Computed values

At the HSE level, V_Se in Cu2MgSiSeS3 [Cm, No. 8] shows an ε(2+/0) − Ev of 0.48 eV, an Ec − ε(2+/0) of 2.20 eV, an ε(0/-) − Ev of 2.07 eV, an Ec − ε(0/-) of 0.62 eV, an ε(-/2-) − Ev of 2.45 eV and an Ec − ε(-/2-) of 0.24 eV. At the r²SCAN level, a nearest-neighbor C_O–Ca_Hf pair in monoclinic HfO2 (remark: the host may rearrange around C_O–Ca_Hf(+1)) shows an ε(2+/+) − Ev of 2.21 eV and an ε(+/0) − Ev of 2.56 eV. According to HSE, interstitial H in BiRuSe [P21/c] has an ε(+/0) − Ev of 0.94 eV and an Ec − ε(+/0) of 0.00 eV. At the r2SCAN+rVV10 with HSE06 band edges level, N_S in MgAl2S4 [R-3m, No. 166] (6c site (0, 0, 0.12)) (remark: further charges may be stable) shows an ε(0/-) − Ev of 0.61 eV and an Ec − ε(0/-) of 2.37 eV. At the DD-RSH-CAM level, Li_Cd in CdCN2 [R-3m, No. 166] shows an ε(0/-) − Ev of 0.09 eV and an Ec − ε(0/-) of 4.48 eV. At the r2SCAN with HSE06 band edges level, V_Sb in RhSbAs [P21/c, No. 14] shows an ε(0/-) − Ev of 0.42 eV and an Ec − ε(0/-) of 0.17 eV. According to r2SCAN+rVV10 with HSE06 band edges, O_Cl in orthorhombic CsAgCl2 (4c site (0, 0.72, 0.25)) (remark: further charges may be stable) has an ε(0/-) − Ev of 1.65 eV and an Ec − ε(0/-) of 2.14 eV. At the r2SCAN with HSE06 band edges level, Ni_Ca in orthorhombic Ca2Si [Pnma, No. 62] (4c site (0.15, 0.25, 0.58)) shows an ε(0/-) − Ev of 0.33 eV and an Ec − ε(0/-) of 0.38 eV.